Computed values

Nb4AsP3 (Cm)
functional: PET-MAD-S 1.6 (machine-learned potential)
average volume per atom: 16.4 Å^3/atom

CdSnSSe (Amm2, orthorhombic), pressurized to 6 GPa
functional: CHGNet 0.3.0 (machine-learned potential)
average volume per atom: 21.9 Å^3/atom